DFT results

Task: estimate the PBEsol + Boltzmann transport with a constant relaxation time result for Heusler Ni2TaAl (geometry optimized at the r²SCAN level) (remark: the same calculation in r2SCAN missed its lab check on Hall coefficients for a constant mean free path; the lattice has imaginary phonons at 295 K in one or more functionals).
Answer: ordinary Hall effect (OHE) coefficient at 295 K (weak field, negative for electrons) 1.37 ×10⁻¹⁰ m³/C

Task: estimate the r²SCAN+rVV10 result for non-polar orthorhombic HfO2 (space group Pbcn) doped with 3.12 cat.% Sr and charge-balanced by oxygen vacancies on 1.56% of oxygen sites (film constrained in plane to the (001) net of the polar phase, biaxially strained by -2%, own lowest-energy orientation, alloy modeled by one Hf31SrO63 SQS).
Answer: effective number of nearest neighbors of Sr 5.9, mean bond length of strontium atoms 2.444 Å, effective number of nearest neighbors of Hf 5.7, mean bond length of hafnium atoms 2.073 Å, effective number of nearest neighbors of O 2.9 and mean bond length of oxygen atoms 2.075 Å

Q: What does DFT-LDA give for rutile-type TiO2 with 1 substitutional Ba on the Ti sublattice and 2 interstitial H per 8-formula-unit cell (most stable configuration found, cell and ions fully relaxed, Cm symmetry) (remark: not checked against measurements; the rutile cell is partly reconstructed)?
A: The calculated Eg is 2.63 eV.

Q: What does ωB97M-V/SMD//B3LYP-D4 give for the first intermediate in the aqueous cleavage of the Si-O bond of Si(OH)2F-OSiH3 (a cluster model of SiO2) by acid hydrolysis with H3O⁺ (3 further explicit waters, etchant at 1 mol/L, associative path; at this point: adduct)?
A: The Wiberg bond index of the Si–O bond to the leaving group is 0.69, the IAO-derived charge of the silicon center is 1.94 e and the intrinsic atomic orbital (IAO) charge of the departing oxygen is -1.02 e.

Q: What does r²SCAN+rVV10 give for a surface O atom (bonded to 3 Mo, and to Ta of the adsorbate; 0.4 Å above the adsorbate-free surface's top heavy atom; one of 2 alike) beside reacted Ta(NMe2)5 (split into C8H24N4Ta (on Mo and O) and C2H6N (on Mo)) on Mo(110)-(2×1) with 0.5 ML of O in threefold hollow sites (0.89 nm⁻² coverage) (remark: other products may be lower)?
A: The minimum O–Mo bond length is 2.08 Å, the longest O–Mo bond is 2.30 Å and the surface–adsorbate O–Ta bond length is 2.18 Å.

Task: estimate the r²SCAN+rVV10 result for a Hf atom (in Br3Hf; bonded to 3 Br, and to Si of the surface) of the adsorbed product of the step Si-H* + HfBr4 → Si-HfBr3* + HBr on Si(100)-(2×1), with one H on each dimer atom (coverage 0.85 per nm²) (remark: the product may have lower forms).
Answer: minimum Hf–Br bond length 2.44 Å, longest Hf–Br bond 2.45 Å, Hf–Si bond length to the surface 2.65 Å and height above the topmost non-hydrogen atom of the adsorbate-free surface 2.7 Å

Q: What does r2SCAN meta-GGA give for a copper interstitial in monoclinic HfO2 (P21/c) (charge +1, atom: Hf with 7 O at 2.09 to 2.22 Å and 1 Cu at 2.67 Å, 2.7 Å from the defect)?
A: The ground-state Bader charge of Hf is 2.62 e and the change in Hf Bader charge relative to the perfect crystal is -0.04 e.

Q: What does PBEsol on r²SCAN geometries give for ruthenium diffusion via vacancies in Ta (Im-3m) (on the Ta sublattice, in a pair with one Ta vacancy) (remark: not checked against measurements)?
A: The barrier to long-range 3D migration is 1.90 eV, the maximum saddle-point energy of the dopant-moving jumps, with the lowest dopant–vacancy pair as zero is 1.90 eV and the vacancy–solute binding energy, positive for attraction is 0.27 eV.

Task: estimate the HISS result for a defect pair of an oxygen interstitial and a hydrogen interstitial in beta-Si3N4 (P63/m) (spin magnetic moments of 1 and 0 μB in charge states -2 and -3, respectively, metastable in charge state -2) (remark: one charge is never the lowest (negative U); the pair isn't bound at some charges).
Answer: total mass-weighted distortion ΔQ (-2/-3) 1.82 amu^½ Å and max. atomic displacement, -2/-3 0.44 Å

Task: estimate the PBEsol (partly with r²SCAN force constants) + T-matrix and Boltzmann transport result for B on Al's site in zinc-blende AlAs (F-43m) (neutral) (remark: the same calculation in r2SCAN missed its lab check).
Answer: threshold defect concentration (10% decrease in lattice thermal conductivity κ_lat, 300 K) 1.3e+19 cm⁻³ and threshold defect concentration (50% decrease in lattice thermal conductivity κ_lat, 300 K) 2.2e+20 cm⁻³

Q: What does a collision-limit estimate on CCSD(T)//PBE0-D3(BJ) with Lindemann falloff give for the gas-phase reaction NiI2 → NiI + I (remark: not checked against measurements; the program warned about an electronic state; spin-orbit coupling is treated only roughly)?
A: The log10 of the upper-bound first-order rate constant (s⁻¹) at 300 °C under 100 Pa of N2 is -9.5.

Q: What does HSE06 on r²SCAN geometries give for an O atom (neighbours Ga at 1.86 Å (which has 3 O), Zn at 1.89 Å (4 O), In at 2.12 Å (5 O); 2.38 Å from the defect) at an O vacancy holding one H (charge -1; as H on metal; the missing O was bonded to 2 In and 1 Ga; nearest metals In at 2.0 Å, In at 2.3 Å, Ga at 2.4 Å, Ga at 3.0 Å and Zn at 3.5 Å) in amorphous InGaZnO_x (In/Ga/Zn molar ratio 3/1/2) (remark: such values missed their lab check; a learned potential made the glass; metals trap two of the electrons, and in HSE06 such forms are almost never as stable as charge +1)?
A: The C_Q (e²qQ/h) of ¹⁷O is 4.37 MHz and the asymmetry parameter η of the electric field gradient tensor is 0.21.